First-principles data

r2SCAN on HSE06 geometries predicts that a complex of substitutional Y on the Hf site and substitutional Zr on the Hf site in o-HfO2 (space group Pca2_1) (charge 0, spin 1/2, about C1 symmetry, nucleus: Hf with 7 O at 2.02 to 2.22 Å, 2.2 Å from the atom with the most spin) (remark: the electron may be partly the host's own; the isotropic part lacks core polarization) has an A_iso(¹⁷⁷Hf) of -20.6 MHz and a ¹⁷⁷Hf dipolar HFC A_dip (A∥ = A_iso + 2A_dip) of -0.63 MHz.